formula; symmetry; system; functional; remark; result
hydroxylated monoclinic ZrO2(-111), with 4.5 bridging OH per nm²; -; "Cl atom (bonded to B, and to Zr of the surface; one of 2 alike) of intact adsorbed BCl3, coverage 0.75 per nm²"; r²SCAN ΔSCF on r²SCAN+rVV10 geometries; "not checked against measurements; a bond of the surface opens"; "core-level Cl 2p3/2 binding-energy shift (relative to Cl bonded to B in gaseous BCl3) -2.40 eV; initial-state part of the Cl 2p3/2 shift (relative to Cl bonded to B in gaseous BCl3) -0.83 eV; final-state (screening) part of the Cl 2p3/2 shift (relative to Cl bonded to B in gaseous BCl3) -1.57 eV"
aqueous equilibrium [Sc(H2O)7]³⁺ + Cl⁻ ⇌ [ScCl(H2O)5]²⁺ + 2 H2O; -; -; LC-ωPBE-D3(BJ)/SMD//B3LYP-D4 with no outer waters; "the same calculation in ωB97M-V/SMD missed its lab check; the method's mean absolute error on like measurements is 10.4 log units"; log10 of the binding constant at 25 °C 11.6
HfZrO4; Pc; N on O's site next to Ta on Hf's site, polar orthorhombic phase, Hf and Zr in alternate (001) planes, charge -1, spin 1/2, on the O site with 2 Hf and 2 Zr at a mean 2.19 Å, about C1 symmetry, nucleus: Zr with 7 O at 2.04 to 2.25 Å, 3.46 Å from the atom with the most spin; PBEsol on HSE06 geometries; -; net spin on the atom (in its Voronoi cell) 0.027 electrons
diffusion of the pair of substitutional S and a vacancy on Ru sites along the coincidence interface of RuAl(110) with Ti(0001); -; heterointerface cell of 10:18 surface cells at 5.3°, Ti lattice strained to fit by -2.2% and -4.2%; r2SCAN; "this method missed its lab check; an idealized interface; metastable, as the host can rebuild around the defect; the defect's lowest form includes an antisite, and might come apart"; segregation energy from the same defect in bulk RuAl (negative if bound) -1.06 eV
Mo; No. 229; N_i–S_Mo defect pair, pair at 3.66 Å in a cell of 108 lattice sites, no bridging host atoms, 4 Mo in the first shell of N; RPBE on rescaled r²SCAN geometries; "not checked against measurements; the interaction reaches far, so further shells and periodic images may matter"; binding energy (positive if they attract) 0.253 eV
SiH3SiH2 adsorbed on Ni/Si-terminated NiSi(111) precovered with 1.9 (EtCp) per nm²; -; 1.54 nm² cell; rev-vdW-DF2; -; "shortest bond from adsorbate Si to surface Si 2.37 Å; longest Si-H bond length within the adsorbate 1.51 Å; Si-Si bond length within the adsorbate 2.36 Å"
a single Ta adatom on Ru(0001) under 3% of biaxial tension; -; -; r²SCAN+rVV10; not checked against measurements; hopping diffusion barrier in the easiest direction 0.520 eV
bare β-Si3N4(0001); -; "C atom (bonded to H, N and 2 C; one of 2 alike) of intact adsorbed SiH3(NiPr2), coverage 0.67 per nm²"; r²SCAN on r²SCAN+rVV10 geometries; "the surface is metastable, as it has a lower form; at best metastable, as a reacted form is lower"; "Bader charge of C (ground state) 0.41 e; Bader charge of C (with the core hole, counting its charge) -0.71 e; adsorbate's gain of Bader electrons with the core hole (which overstates the charge transfer) 0.17"
isolated Pt adatom at the B-type step (triangular microfacet) on Rh(111); -; -; transition-state theory on PBEsol; the same calculation in r2SCAN+rVV10 missed its lab check on barriers; "rate per path of hopping on the terrace (25 °C) 3.5e+08 s⁻¹; rate per path of hopping on the terrace (100 °C) 1.9e+09 s⁻¹; rate per path of hopping on the terrace (250 °C) 1.3e+10 s⁻¹; rate per path of hopping on the terrace (400 °C) 3.7e+10 s⁻¹"
alpha-cristobalite SiO2 (101) surface carrying 4.9 × 10¹⁴ single silanols/cm²; -; "band of the Si-O stretch of O bonded to Hf and Si (mixed with the Hf-O stretch of O bonded to Hf and Si; one mode per cell) at the reacting site after the step O-Hf(OMe)3* + H2O → O-Hf(OH)(OMe)2* + MeOH (earlier: Hf(OMe)4 monomer binds at O-H and loses OMe as MeOH), cell area 1.6 nm²"; rev-vdW-DF2; "such values missed their lab check in r2SCAN+rVV10; the product may have lower forms"; harmonic wavenumber 1009 cm-1
regular Si-Si bond with added F near the interface of SiO2 on Si0.75Ge0.25(001) strained to Si; -; 1.6 Å from interface 1 on the Si0.75Ge0.25 side; HISS; "one site in one model; its depth differs with its charge; the same calculation in HSE06 missed its lab check"; transition level above valence band of Si0.75Ge0.25 (+1/-1) 0.86 eV
2×1-reconstructed Si0.5Ge0.5(100) with one H on each dimer atom, modified by H-to-Cl replacement at 6.5 per nm²; -; recoil ejection of GeCl from the surface, individual trajectory after a 7.902 eV surface-normal kick toward the vacuum on GeCl as a whole, linked to the slab by 3 Ge–Si bonds, its Ge located 2.09 Å below the uppermost atom, 1.22 nm² cell at 0 K; r²SCAN molecular dynamics; -; "magnetic moment within the GeCl's atomic spheres (at 163.43 fs) 0.00 μB; magnetic moment within the GeCl's atomic spheres (at 211.13 fs) 0.21 μB"
*CH2CHCHCO → *CH2CCHCO + *H on the Al/Ru-terminated RuAl(110) facet; -; -; harmonic transition-state theory on r²SCAN+rVV10//rev-vdW-DF2; "the same calculation in rev-vdW-DF2 missed its lab check on barriers; the slab's lower magnetic state isn't used"; "log10 of the forward rate constant in s⁻¹ (200 °C) 6.9; log10 of the forward rate constant in s⁻¹ (300 °C) 8.1; log10 of the forward rate constant in s⁻¹ (400 °C) 9.0; log10 of the backward rate constant in s⁻¹ (300 °C, per site at unit coverages) 5.2; log10 of the reaction probability per collision from the gas (300 °C) 0.0"
monoclinic HfO2; P21/c; Nb on Hf's site next to a vacancy of O, charge 0, spin 1/2, on the O site with 4 Hf at a mean 2.20 Å, about C1 symmetry; PBEsol on HSE06 geometries; -; "net spin on all the Hf atoms 0.10 electrons; net spin on all the Nb atoms 0.67 electrons; net spin on all the O atoms 0.23 electrons"
IrSi; No. 62; unsupported (100) film with a thickness of 1.94 nm, made, 21-atomic-layer slab, both surfaces Si-terminated, unrelaxed spacing of 1.00 Å to the subsurface Ir layer, T = 300 K, transport along [001]; PBEsol + non-self-consistent spin-orbit coupling on rescaled r²SCAN geometries; not checked against measurements; "ballistic conductance per width (Fermi level shifted by -0.2 eV) 9.48 G₀/nm; ballistic conductance per width (Fermi level shifted by -0.1 eV) 9.79 G₀/nm; ballistic conductance per width (Fermi level shifted by +0.1 eV) 9.50 G₀/nm; ballistic conductance per width (Fermi level shifted by +0.2 eV) 9.11 G₀/nm"
cubic (zinc-blende) ZnS(110) with H2S adsorbed two-thirds molecularly and one-third dissociatively as SH and H, at one molecule per surface Zn site; -; "band of the bend of SH bonded to three Zn (the higher in wavenumber of 2 such; one mode per cell) at the reacting site before the step S-H* + HfCl4 → S-HfCl3* + HCl, cell area 1.2 nm²"; r²SCAN+rVV10; not checked against measurements; infrared intensity (per cell, field normal to the surface) 0.0 km/mol